First-principles data

alpha-aluminium trifluoride (space group #167), Mo interstitial
functional: DFT-HSE06
remark: a lower state may be missing; less sure for a partly filled d or f shell; the host's gap may be too narrow; this method missed its lab check
ε(0/-) − E$_{v}$: 8.65 eV
E$_{c}$ − ε(0/-): 1.88 eV
ε(-/2-) − E$_{v}$: 10.19 eV
E$_{c}$ − ε(-/2-): 0.35 eV

amorphous form of InGaZnO$_{4}$, O atom (bonded to 1 In, 1 Ga and 1 Zn; 2.76 Å from the defect) at an O vacancy holding two H (charge 0; as two H on metals; the missing O was bonded to 2 In and 1 Ga; nearest metals In at 2.0 Å, Ga at 2.0 Å, In at 2.9 Å, Ga at 3.6 Å and Ga at 3.9 Å)
functional: LAK on r2SCAN geometries
remark: such values missed their lab check; a learned potential made the glass; includes a lasting rearrangement of the glass
oxygen-17 quadrupolar coupling C_Q: 4.66 MHz

amorphous Al$_{2}$O$_{3}$ with 7.2×10¹⁴ OH/cm², reaction [C5H7O2]* + Mo(NtBu)2(NMe2)2 → NMe2* + [C5H7O2]Mo(NtBu)2(NMe2)* (Mo(NtBu)2(NMe2)2 = bis(tert-butylimido)bis(dimethylamido)molybdenum) at a full inhibitor layer of acetylacetone (enol) (bound by Hacac + OH* → C5H7O2* + H2O; 3.6 per nm²), less one molecule per cell,, 1.11 nm² cell
functional: HSE06-D3(BJ)//r2SCAN+rVV10
remark: not checked against measurements; a lower path may exist; crowded by its periodic images; one patch of a glass that a learned potential made; the slab has a lower form
ΔE‡ (from the adsorbed state): 2.98 eV

an isolated pair of neutral Sc and Cu atoms, lowest electronic state found, spin-unrestricted
functional: scalar-relativistic CCSD(T)
remark: less sure, as one determinant describes the pair poorly; unlike r2SCAN's
net number of unpaired electrons at 0.25 Å: 0.00

gaseous CoOBr2, name: dibromooxocobalt
functional: ωB97M-V//ωB97X-D3(BJ)
remark: not checked against measurements; the double hybrid and the other functionals disagree
EA_adiab: 4.74 eV

Rh_2 supported on CH$_{3}$-passivated Si(111), every top-layer Si atom capped by a single CH$_{3}$, unreacted with the surface
functional: HSE06+D3(BJ)//r2SCAN+rVV10
remark: the same calculation in r2SCAN+rVV10 missed its lab check; may include a change of the surface itself; a lower flat form between the capping groups may have been missed; rests on an intact structure that is metastable against reacting with the surface; the program warned about an electronic state
energy of the heaped or upright form less the flat-lying form: -1.18 eV

F-covered Mo(110) (3.6 F atoms per nm² on the terrace), etch step *MoOF + *F → MoOF2(g) (the Mo is an adatom, and takes F from the terrace), 1.12 nm² cell
functional: rev-vdW-DF2//r2SCAN+rVV10
remark: not checked against measurements; the open-shell product is less sure
energy of reaction with the products at infinite separation: 4.86 eV
desorption energy (E$_{des}$) of the gas-phase product: 4.17 eV
desorption energy of the gas-phase product from its most stable adsorbed configuration found: 4.31 eV

gas-phase addition pathway from MoO$_{2}$F$_{2}$ + Si$_{2}$H$_{6}$ to MoO(SiH$_{3}$O)(SiH$_{3}$)F$_{2}$
functional: transition-state theory with Eckart tunneling on ωB97M-V//ωB97X-D3(BJ)
remark: not checked against measurements; may be far slower at low pressure
common logarithm of the high-pressure limiting rate coefficient in cm³ molecule⁻¹ s⁻¹ at 100 °C: -30.9
common logarithm of the high-pressure limiting rate coefficient in cm³ molecule⁻¹ s⁻¹ at 200 °C: -27.4
common logarithm of the high-pressure limiting rate coefficient in cm³ molecule⁻¹ s⁻¹ at 300 °C: -25.2
common logarithm of the high-pressure limiting rate coefficient in cm³ molecule⁻¹ s⁻¹ at 400 °C: -23.6

polar orthorhombic (Pca21) HfO2 with Ce on 6.25% of the cation sites, (001) film at -2% biaxial strain, one quasi-random Hf30Ce2O64 cell, uniform polarization reversal with oxygen crossing the cation planes, through Pbcm
functional: HSE06 on r2SCAN+rVV10 geometries
computed electronic band gap (at the transition state): 3.95 eV

polar orthorhombic (Pca21) Hf0.5Zr0.5O2 with Gd on 6.25% of the cation sites, Ga on 6.25% of the cation sites and compensating vacancies on 3.12% of the O sites, stress-free, one quasi-random Hf14Zr14Gd2Ga2O62 cell
functional: HSE06 on r2SCAN+rVV10 geometries
remark: not checked against measurements; 4f levels left out
computed electronic band gap (counting any defect levels): 5.33 eV

gaseous ZrCl2I⁺, cation of: dichloroiodozirconium
functional: ωB97M-V//ωB97X-D3(BJ)
ground state multiplicity M: 1

SiC (space group F-43m), Te on Si's site at the intrinsic stacking fault on (111), charge 0
functional: r2SCAN (VASP)
remark: the charge may not stay on the guest
ΔV$_{rel}$ at a site remote from the fault plane: 7.9 Å3

β-Si$_{3}$N$_{4}$(0001) with surface group densities of 6.0 nm⁻² for OH and 6.0 nm⁻² for NH, etch step (*N)2(*NH)Si(OH) + HF(g) → (*N)(*NH)SiF(OH) + *NH (HF breaking the Si-N back bond (to *N), with a neighbouring group of the surface as the proton's relay), 1.50 nm² cell
functional: transition-state theory on HSE06-D3(BJ)//r2SCAN+rVV10 with a ωB97M-V cluster correction
remark: r2SCAN+rVV10 missed its lab check on barriers; the surface is metastable, as it has a lower form
log10 of the rate of passage through the TS in s⁻¹ per free site from the gas-phase reactant at 1 Torr and 25 °C: -16.1
log10 of the rate of passage through the TS in s⁻¹ per free site from the gas-phase reactant at 1 Torr and 250 °C: -8.2
log10 of the rate of passage through the TS in s⁻¹ per free site from the gas-phase reactant at 1 Torr and 600 °C: -3.9
log10 of the rate constant in s⁻¹ for reaction from the adsorbed state at 25 °C: -13.8
log10 of the rate constant in s⁻¹ for reaction from the adsorbed state at 250 °C: -2.5
log10 of the rate constant in s⁻¹ for reaction from the adsorbed state at 600 °C: 3.4

amorphous SiO$_{2}$ with 4.1×10¹⁴ OH/cm², HfCl4 adsorbed on a full inhibitor layer of butylphosphonic acid (bound by BuPO3H2 + OH* → PC4H10O3* + H2O; 3.4 per nm²), less one molecule per cell,, 1.45 nm² cell
functional: HSE06-D3(BJ)//r2SCAN+rVV10
remark: not checked against measurements; one patch of a glass that a learned potential made; the slab has a lower form
adsorption energy for molecular (undissociated) adsorption, negative if favourable: -2.40 eV

the reaction Cu(hfac)* + H* → Cu* + Hhfac* on Al-terminated θ-CuAl2(001), Hhfac: hexafluoroacetylacetone (enol), hfac: hexafluoroacetylacetonate
functional: rev-vdW-DF2
remark: this method missed its lab check; a lower path, on which other bonds change too, may exist
activation barrier with respect to the separately adsorbed reactants: 1.54 eV

monoclinic hafnium(IV) oxide (space group #14), C-on-O substitution next to a C-on-O substitution, charge +1, at a 3-fold site of O, C1 symmetry, local vibrational mode: the only one, mainly a stretch of C-C
functional: HSE06 at r2SCAN's lattice
remark: its lab check passed, but had no case like this
mode frequency (harmonic): 1675 cm-1

gaseous TaCl4(OMe), name: tetrachloro(methoxo)tantalum
functional: binary-encounter-Bethe (BEB) theory on Hartree-Fock orbitals with an ωB97M-V threshold
remark: not checked against measurements; Hartree-Fock's electronic state may differ from DFT's
total electron ionization cross section at 12 eV: 0.148 Å²
total electron ionization cross section at 15 eV: 1.62 Å²
total electron ionization cross section at 20 eV: 6.16 Å²
total electron ionization cross section at 30 eV: 12.6 Å²
total electron ionization cross section at 50 eV: 18.0 Å²
total electron ionization cross section at 70 eV: 19.3 Å²

reaction intermediate along the gas-phase insertion pathway from RhCl3 and SiH2 to Rh(SiH2Cl)Cl2, singlet state, after bond formation but before bond cleavage
functional: ωB97X-D3(BJ)
Hirshfeld charge of the first reactant fragment: -0.21 e

reaction Al(Cp)* → Al* + (Cp)* on Al-terminated Al3Ti(110)
functional: r2SCAN+rVV10//rev-vdW-DF2
remark: the same calculation in rev-vdW-DF2 missed its lab check
barrier height from the adsorbed reactant to the transition state: 0.98 eV
apparent activation energy relative to the gas-phase reactant: -1.34 eV

silicon nitride wet-etch step in which aqueous H$_{3}$O⁺ breaks the Si-N bond of the model cluster Si(NH$_{2}$)$_{2}$F-NHSiH$_{3}$ by acid hydrolysis, 2 further explicit waters, etchant at 1 mol/L, associative path
functional: r2SCAN-D4/SMD//B3LYP-D4
remark: this method missed its lab check
Gibbs energy change ΔG for forming the prereaction complex from the separated reactants at 25 °C: -14.6 kJ/mol
activation free energy from the separated reactants to the first transition state (Si–O bond formation) at 25 °C: -3.8 kJ/mol
G(first intermediate, adduct) − G(separated reactants) at 25 °C: -26.4 kJ/mol
G$_{rel}$ of the 2nd TS (3 H transfers, T = 25 °C, zero at isolated reactants): -25.6 kJ/mol
ΔG of the second intermediate vs. separated reactants (adduct, 25 °C): -83.7 kJ/mol
TS3 free energy referenced to the free reactants (Si-O bond making, 25 °C): -59.4 kJ/mol

Si(001)-2x1:H containing one Ge atom in the subsurface position right below the reaction site, reaction GeH4(g) + H* → GeH3* + H2(g) (exchange with a surface group; the molecule's Ge atom gives one of its own H atoms to the leaving group, and takes the surface's) at a surface Si atom, 2.36 nm² cell
functional: HSE06-D3(BJ)//r2SCAN+rVV10
remark: not checked against measurements; a lower path may exist
transition-state energy relative to the adsorbed state: 2.16 eV
relative energy of the transition state (zero = separated reactants): 1.86 eV
E$_{b}$,rev referenced to the adsorbed products: 2.33 eV
overall kinetic barrier for reaction and desorption (largest cumulative climb between any state and a later one): 2.16 eV

anatase TiO$_{2}$ co-doped with 1 Sc and 1 Ta on Ti sites per 16 formula units, lowest arrangement found, stress-free, space group Pmm2, the ideal anatase cell's axes a ≤ b
functional: r2SCAN+rVV10
remark: not checked against measurements
a: 3.791 Å
length of lattice vector b: 3.797 Å
unit cell parameter c: 9.615 Å
cell volume per formula unit: 34.60 Å3

Pt(CH3C(O)CHC(CH2)O)(acac) adsorbed on Si-terminated PtSi(011) (axes b < a < c), acac: acetylacetonate
functional: RPBE//rev-vdW-DF2
remark: the same calculation in rev-vdW-DF2 missed its lab check
E$_{f}$ (vs. Pt(s), CH$_{4}$(g), H$_{2}$O(g), H$_{2}$(g)): 11.52 eV

rutile polymorph of TiO$_{2}$, (110) film at +0.5% biaxial strain, space group Ima2
functional: DFT-PBEsol
remark: not checked against measurements
minimum Γ-point optical phonon wavenumber (24-atom cell, without LO/TO splitting): 18 cm-1
ω$_{max}$(Γ) (optical modes, 24-atom cell, no LO-TO splitting): 790 cm-1